monoclinic GdMoO₄Cl (C2/m, #12), (001) slab
functional: r²SCAN
surface energy σ: 0.33 J/m^2

orthorhombic Ba₃Au₄Ga₄ (Immm, #71), (112) slab
functional: r²SCAN
surface energy σ: 0.66 J/m^2

NaCl-type CdSe
functional: B3LYP
magnetization M: 0.00 μB/atom

cubic Rh₃Pb₇ (Im3̄m, #229), (211) slab
functional: r²SCAN
E_ads(H) from r2SCAN: -0.202 eV

cubic La₃Ga (Pm3̄m, #221), (100) slab
functional: r²SCAN
surface energy σ: 0.79 J/m^2

HgCd3O4 (Pm-3m)
functional: r²SCAN
bulk elastic modulus: 146 GPa

cubic Ti₂MoAu (Fm3̄m, #225)
functional: r²SCAN
magnetization M: 0.00 μB/atom

orthorhombic Gd₂Ni₂In (Cmmm, #65), (041) slab
functional: r²SCAN
work function: 3.44 eV

Ca3C3Cl2 (Cmcm), (130) surface
functional: the study of adsorption in HSE06 (starting from r²SCAN's structures)
remark: at this coverage
hybrid-DFT (HSE06) adsorption energy for *H: 0.41 eV

tetragonal Ti₃Te₂ (I4/mmm, #139), (001) slab
functional: optB86b-vdW
surface energy σ: 0.25 J/m^2

orthorhombic VAlB (Cmcm, #63), (010) slab
functional: the study of adsorption in HSE06 (starting from r²SCAN's structures)
hybrid-DFT (HSE06) adsorption energy for *O: -1.269 eV

hexagonal ScMgNi (P6̄2m, #189), (213̄0) slab, spin polarisation off
functional: r²SCAN
surface energy σ: 1.27 J/m^2

cubic Ti₃AlH (Pm3̄m, #221), spin polarisation off
functional: r²SCAN
atomic volume: 13.4 Å³/atom

tetragonal CaRhBi₂ (P4/nmm, #129)
functional: r²SCAN+rVV10
elongation of the equilibrium crystal shape: 1.05
Wulff shape flatness: 1
area fraction of the dominant facet family in the Wulff shape: 76 %
area-averaged γ of the equilibrium crystal shape (ECS): 0.71 J/m^2
formation energy ΔE_f for a 5 nm crystallite: -0.408 eV per atom
particle sphericity from the Wulff construction: 0.91

RbLa2CuW4O16 (P1)
functional: HSEsol
theoretical energy band gap: 3.00 eV

orthorhombic ordered Ta₁.₇₅Nb₀.₂₅W (Immm, #71), (123) slab
functional: r²SCAN+rVV10
work function: 4.91 eV

orthorhombic TiGeO₄ (Cmmm, #65)
functional: TASK
TASK-calculated energy separation between the lowest direct gap and the fundamental gap: 0.00 eV

BaTl8 (I4/mmm), (332) surface
functional: r²SCAN+rVV10
work function: 3.37 eV

orthorhombic Au₂SnSe₂S (Cmc2₁, #36), (100) slab
functional: HSE06, as a correction to r²SCAN+rVV10
remark: the crystal distorts in a learned potential
ionization energy of the lowest-energy surface (HSE06): 5.33 eV
HSE06 electron affinity: 4.94 eV

monoclinic Ta₅NbC₆ (C2/m, #12), dilute Ca solute
functional: r²SCAN
enthalpy of dissolution per Ca atom: 0.15 eV
enthalpy of solution of Ca at saturation: 0.67 eV
Ca solute misfit volume ΔV: 4.7 Å^3

monoclinic LaTaO₄, Sc-for-Ta substitution (Sc_Ta)
functional: r²SCAN, against HSE06's band edges
donor CTL below the CB minimum: 3.84 eV
acceptor level above the VBM: 1.21 eV
deepest defect transition level, from the nearer of the VBM and CBM: 1.21 eV

NaBS2 (R-3c)
functional: HSE06
theoretical energy band gap: 3.48 eV

orthorhombic ScAuAl₂ (Cmcm, #63)
functional: r²SCAN+rVV10
modulus of elasticity in shear: 62 GPa
Young's modulus E: 158 GPa

Ga(NO2)(NO3)4 (C2)
functional: r²SCAN+rVV10
energy of the self-trapped hole level above the valence band maximum: 2.30 eV
hole self-trapping energy: 1.079 eV